Computed values

Calculations on an O atom (bonded to 1 In and 2 Zn; 3.75 Å from the defect) at interstitial H (charge -1; as a hydroxyl; nearest metals In at 2.5 Å, Zn at 2.5 Å, In at 2.6 Å, In at 2.6 Å and Zn at 2.7 Å) in amorphous In-Ga-Zn-O (In:Ga:Zn = 2:1:1) with LAK on r2SCAN geometries (remark: such values missed their lab check; a learned potential made the glass; metals trap two of the electrons, and in HSE06 such forms are almost never as stable as charge +1) yield a ¹⁷O C_Q of 3.46 MHz.
Calculations on AlN(0001), with NH2 on three in four of the top Al atoms and NH3 on the rest (1.00 nm² cell) with HSE06//r2SCAN+rVV10 (remark: the polar slab has an unscreened field) yield a valence-band maximum (VBM) of the upper half-slab on the absolute vacuum scale of -5.81 eV and a LUMO energy of the top half of the slab with respect to the vacuum level of -0.76 eV.